First-principles data

At the DFT-r2SCAN level, C3Cd2 (C2/m, no. 12) shows a volume of 15 Å³/atom.

At the DFT-HSE06 level, AuInSn (P2/m, no. 10) shows a volume of 23 Å³/atom.